Calculated properties

compound & symmetry & functional & remark & alloy formation enthalpy from the C2/m parent compounds BaSr4O5 and BaCa4O5 [meV per atom] \\
\hline
BaSr2Ca2O5 & C2/m & WC & doubtful: it includes the strain energy of another functional's geometry & 13.92 \\